Computed values

crystal	system	method	remark	binding energy per atom relative to free atoms (positive = bound) [eV]
a 3-atom Mn cluster on Si(100)-(2×1), with one H on each dimer atom	lowest form found, including any reaction with the surface	rev-vdW-DF2	the same calculation in r2SCAN+rVV10 missed its lab check; it reacts with the surface, and a lower structure may well be missing	2.42